DFT results

TiY<sub>2</sub>SrO<sub>6</sub> (P2<sub>1</sub>) by derived from the RPA on formation and cohesion (on PBEsol's orbitals) -> ΔE<sub>f</sub> per O atom (RPA) -5.89 eV